At the LDA level, the (11-20) facet of Zn2CaSb2 [P-3m1, trigonal] (4.4 Å thick film) shows an ionization potential of 4.7 eV.
At the PBEsol+D3 level, the (110) facet of tetragonal lithium metaborate (6.0 Å thick film) shows an ionization potential of 6.3 eV.
According to PBE, the (010) surface of Ga3AlAs4 [Cm] (7.9 Å film) has an ionization potential of 5.2 eV.
According to PBEsol, the (11-20) facet of ordered SnSe0.5Te0.5 [R-3m, rhombohedral] (8.7 Å thick film) has an ionization potential of 4.5 eV.
At the r2SCAN level, the (11-20) facet of Sn3CGe2 [P3m1, trigonal] (4.1 Å thick film) shows an ionization potential of 4.7 eV.
At the PBEsol level, the (100) facet of ordered Si0.5Ge0.5 [I-4m2, tetragonal] (3.9 Å thick hydrogen-passivated film) shows an ionization potential of 4.9 eV.
At the PBEsol level, the (11-20) facet of ordered In0.5Al0.5Sb [P3m1, trigonal] (8.9 Å thick film) shows an ionization potential of 4.9 eV.
According to HSE06@PBE, a sheet of InGaSeTe [P3m1] (2 layers) (remark: doubtful) has an ionization potential of 5.7 eV.
At the rVV10 level, a freestanding sheet of CaFCl [P3m1, trigonal] (layer number N = 1) (remark: doubtful) shows an ionization potential of 6.2 eV.
According to SCAN, the (11-20) surface of In3Ga2As3Sb2 [R3m] (8.8 Å film) has an ionization potential of 4.9 eV.
According to revPBE, the (11-20) facet of ordered Ga0.5Al0.5N [P3m1, trigonal] (4.7 Å thick film) has an ionization potential of 5.3 eV.
According to PBEsol, the (11-20) facet of barium zirconium trisulfide (BaZrS3) [P3m1, trigonal] (6.7 Å thick film) has an ionization potential of 5.4 eV.
At the PBE level, the (100) facet of PdSeS [Pca21, orthorhombic] (11.7 Å thick film) shows an ionization potential of 5.1 eV.
At the HSEsol level, the (001) facet of scheelite-type silver(I) perrhenate (14.5 Å thick film) shows an ionization potential of 8.7 eV.
At the r2SCAN level, the (111) facet of vacancy-ordered double perovskite rubidium hexabromostannate(IV) [Fm-3m, cubic] (18.4 Å thick film) shows an ionization potential of 6.6 eV.
According to PBE0@PBE, the (11-20) facet of trimagnesium diphosphide (Mg3P2) [P-3m1, trigonal] (10.3 Å thick film) has an ionization potential of 5.1 eV.